DFT results

formula	method	remark	reaction energy (each species adsorbed separately) [eV]
surface reaction CH2CCC(ads) + O(ads) → CHCCC(ads) + OH(ads) on Ru(0001)	optB88-vdW//rev-vdW-DF2	not checked against measurements	0.67